Computed values

| crystal | symmetry | system | theory | surface formation energy [J m-2] |
|---|---|---|---|---|
| Ag2BaS2 | Pnma, #62 | (111) face | r2SCAN+rVV10 | 0.71 |